Computed values

When the gas-phase dissociative electron attachment e⁻ + InCl3(OMe2) → InCl3⁻ + Me2O is calculated with r²SCAN-D4//ωB97X-D3(BJ) (remark: not checked against measurements), the thermochemical reaction threshold ΔE(0 K) is -1.51 eV.
When a substitutional carbon atom neighboring a substitutional bismuth atom in Si (trigonal C_3v center, charge q = 0) is calculated with HSE06 at r²SCAN's lattice, the mean bond length d_C–Si from the defect C to its 3 nearest Si atoms (64-atom host supercell, 1×1×1 k-mesh) is 1.941 Å.
When hydrogen interstitial in a-InGaZnO4 (model 3 (168 atoms/cell)) is calculated with HISS + transition-state theory with r²SCAN prefactors (remark: a learned potential made the glass; the activation energy is too high, to judge by measurements; the highest saddle's energy is only estimated), the activation energy E_a for diffusion of the defect with charge +1 between 100 and 400 °C is 1.82 eV and the log10 of the diffusion prefactor in cm²/s (charge +1, 100 to 400 °C) is -1.2.
When interstitial B at the coincidence interface of Al-terminated θ-CuAl2(001) with O-terminated α-quartz SiO2(0001) (one solute atom per 1.08 nm², matched at 3:5 surface cells, rotated by 15°, SiO2 strained by 3.5% and -0.4%) is calculated with RPBE (remark: the same calculation in r2SCAN missed its lab check; an idealized interface, with no sites tried inside the SiO2; the partner has distorted; the conductor would break within itself first; the fracture surfaces are metastable; the bare oxygen-rich face may have a lower form), the change in ideal work of separation per segregant atom, Rice-Wang thermodynamic model, segregant on the CuAl2 fracture surface (negative if embrittling) is 0.51 eV.
We ran HSE06-D3(BJ)//r²SCAN+rVV10 on the reaction Y(NH3)* + 3 F* → Y vacancy + YF3(NH3)(g) at a top Y atom (originally bonded to 8 F) on YF3 (010) (lateral cell area of 1.66 nm²) (remark: not checked against measurements) and found that its energy change on desorption of the etch product is 5.73 eV.
When NMe3 adsorbed on α-quartz SiO2(0001) with 9.7 geminal silanols per nm² (non-dissociative adsorption, θ = 0.70 nm⁻²) is calculated with RPBE-D3//r²SCAN+rVV10 (remark: the same calculation in r2SCAN+rVV10 missed its lab check), the adsorption energy (negative if bound) is -0.70 eV.
We ran RPBE on rescaled r²SCAN geometries on a self-supporting film (orientation (111), thickness 0.5 nm) of TiSi2 (Fddd) (a < b < c, 8 atomic layers thick, both surfaces Si-terminated, cut 0.28 Å above the next Si plane, T = 300 K, transport along [1-10]) (remark: not checked against measurements; partly reconstructed from the ideal cut) and found that its ballistic-limit G/W is 2.15 G₀/nm, its ballistic conductance normalised to cross-sectional area is 0.332 ×10¹⁵ S/m², its per-area ballistic conductance ratio (G/A)/(G/A)_bulk is 0.542 and its σ/σ_bulk in the constant relaxation time approximation with τ = τ_bulk is 0.266.
When interstitial Co in 4H-SiC (P63mc) (net spin 2 μB at charge +1 and 1 μB at charge 0, in a metastable form at charge +1) is calculated with DFT-r2SCAN (remark: one charge is never the lowest (negative U)), the ΔQ in the one-dimensional configuration coordinate diagram (+1/0) is 2.10 amu^½ Å and the peak atomic displacement for the +1/0 charge-state pair is 0.24 Å.
We ran HSE06 + Boltzmann transport with a constant relaxation time on IrPdB (Fdd2) (r2SCAN structure, axes c < a < b) (remark: the same calculation in r2SCAN missed its lab check on Hall coefficients for a constant mean free path) and found that its ordinary R_H at 295 K (H ∥ a, low-field limit, negative if electron-like) is -5.84 ×10⁻¹⁰ m³/C, its normal Hall coefficient at 295 K (low field along b, negative for n-type conduction) is 0.120 ×10⁻¹⁰ m³/C, its ordinary Hall coefficient R_0 in the low-field limit (T = 295 K, H ∥ c, negative for electrons) is 2.17 ×10⁻¹⁰ m³/C and its ordinary Hall effect (OHE) coefficient averaged over orientations at 295 K (weak field, negative for electrons) is -1.18 ×10⁻¹⁰ m³/C.
When adsorbed Al(CH3) on the Al/Ir-terminated (110) surface of IrAl (simulation cell of 1.02 nm² in the surface plane) is calculated with RPBE//rev-vdW-DF2 (remark: not checked against measurements), the average formation energy per adsorbate with respect to solid Al, CH4 gas and H2 gas, 8.8 adsorbates/nm² is -0.07 eV and the average formation energy per adsorbate with respect to solid Al, CH4 gas and H2 gas, 9.8 adsorbates/nm² is 0.21 eV.
We ran rev-vdW-DF2//r²SCAN+rVV10 on the reaction HfCp(NMe2)3 → C11H22HfN3* + H* (by C-H scission; HfCp(NMe2)3 = (cyclopentadienyl)tris(dimethylamido)hafnium) at a full inhibitor layer of trimethoxy(propyl)silane (bound by Si(nPr)(OMe)3 → SiC6H15O3* + ½ H2; 1.9 per nm²) on clean Ru(0001) surface (lateral cell area: 1.57 nm²) (remark: not checked against measurements; the inhibitors move aside, over an unknown barrier) and found that its reaction energy from the separated reactants to the adsorbed products is 0.73 eV.
We ran r²SCAN ΔSCF on r²SCAN+rVV10 geometries on an O atom (in CHO2; bonded to C; accepting an H bond from O) of reacted HCOOH (split into CHO2 (on Al) and H (on O)) on Al2O3 (amorphous, 7.2 surface OH per nm²) (coverage 0.90 × 10¹⁴ cm⁻²) (remark: not checked against measurements; one small patch, and a learned potential made the glass; the surface is metastable, as it has a lower form; other products may be lower) and found that its ΔE_B(O 1s) relative to C-bonded O in HCOOH gas is -1.28 eV, its O 1s BE shift, initial-state part (reference: O bonded to C in gas-phase HCOOH) is 0.07 eV and its final-state contribution to the O 1s core-level shift relative to O bonded to C in gas-phase HCOOH is -1.35 eV.
When C on O's site next to N on O's site in monoclinic HfO2 (P21/c) (charge +2, spin 1/2, on the O site with 3 Hf at a mean 2.08 Å and the O site with 3 Hf at a mean 2.08 Å, about C1 symmetry, nucleus: O with 4 Hf at 2.07 to 2.31 Å, 4.05 Å from the atom with the most spin) is calculated with r²SCAN on HSE06 geometries, the ¹⁷O quadrupolar coupling constant C_Q is 0.80 MHz and the Voronoi atomic spin population ρ is 0.019 electrons.
When gaseous OsS2 (name: osmium disulfide) is calculated with ωB97M-V//ωB97X-D3(BJ) (remark: spin-contaminated), the energy of the optimised cation relative to the vertically ionised molecule is -0.17 eV.
We ran HSE06 ΔSCF on r²SCAN+rVV10 geometries on a surface N atom (bonded to H and Si, and to Si of the adsorbate; accepting an H bond from N, donating an H bond to N; level with the adsorbate-free surface's top heavy atom) beside the adsorbed product of the step N-H* + Si(nPr)(OMe)3 → N-Si(nPr)(OMe)2* + MeOH on NH2/NH-terminated β-Si3N4(0001) with 6.0 NH2 nm⁻² and 6.0 NH nm⁻² (coverage 0.67 × 10¹⁴ cm⁻²) (remark: its lab check passed, but had no case like this; the product may have lower forms) and found that its E_B(N 1s) (adsorbate-free surface E_vac = 0, calibrated to one experimental line) is 401.39 eV and its N 1s binding energy shift relative to the substrate peak is 0.95 eV.
We ran rev-vdW-DF2//r²SCAN+rVV10 on the reaction [C4H9S]* + Ru(EtCp)(dmpd) → dmpd* + [C4H9S]Ru(EtCp) (Ru(EtCp)(dmpd) = (2,4-dimethylpentadienyl)(ethylcyclopentadienyl)ruthenium) at a full inhibitor layer of butanethiol (bound by BuSH → C4H9S* + ½ H2; 5.6 per nm²), less one molecule per cell, on clean (100)-oriented TiN surface (lateral cell area: 1.78 nm²) (remark: not checked against measurements; from a constrained structure, not a true saddle; its electronic state is in doubt; the reference layer relaxed to a lower form) and found that its surface reaction barrier starting from the adsorbed state is 6.08 eV.